{"formula": "titanium disilicide", "sg": "Fddd, No. 70", "case": "self-supporting film (orientation (111), thickness 0.87 nm), shortest axis a, longest axis c, slab of 14 atomic planes terminated by Si on both sides, cut 0.28 Å above the next Si plane, top face carrying an ordered F layer at 4.4 atoms nm⁻²", "xc": "PBEsol on rescaled r²SCAN geometries", "remark": "not checked against measurements; for the clean film: partly reconstructed from the ideal cut", "adsorption energy per F atom relative to ½ F2 (negative = bound, no ZPE) [eV]": -3.84}
{"formula": "tantalum nitride", "sg": "P-6m2, No. 187", "case": "self-supporting film (orientation (0001), thickness 1.3 nm), 9 atomic layers, Ta-terminated on both sides, ordered F adlayer of 6.7 atoms/nm² on the top surface", "xc": "DFT-r2SCAN", "remark": "not checked against measurements; for the clean film: magnetic here, unlike the bulk, perhaps spuriously; for the clean film: not relaxed again in its lowest spin state", "adsorption energy per F atom relative to ½ F2 (negative = bound, no ZPE) [eV]": -5.21}
{"formula": "niobium arsenide", "sg": "I4_1md, No. 109", "case": "self-supporting film (orientation (100), thickness 0.69 nm), 4 layers of atoms, upper face decorated with ordered fluorine adatoms at an areal density of 2.4 nm⁻²", "xc": "DFT-r2SCAN", "remark": "not checked against measurements", "adsorption energy per F atom relative to ½ F2 (negative = bound, no ZPE) [eV]": -5.18}